{"compound": "pristine Ir(111)", "system": "surface Ir atom (bonded to 9 Ir, and to Si of the adsorbate; 0.1 Å above the adsorbate-free surface's top heavy atom) beside intact adsorbed SiBr4, areal coverage of 0.98 per square nanometer", "method": "r2SCAN+rVV10", "remark": "at best metastable, as a reacted form is lower", "lower end of the Ir–Ir bond-length range [Å]": 2.72, "maximum Ir–Ir bond length [Å]": 2.75, "length of the Ir-Si bond to the adsorbed species [Å]": 2.34}